Simulation summary

SCAN gives SrTiNiAs2 [No. 119] a density of electronic states g(E) within roughly 0.2 eV on either side of the Fermi level of 0.184 states/eV per atom.
r2SCAN-L predicts that Ca4Ni [No. 221] has a volume of 34.1 A^3/atom.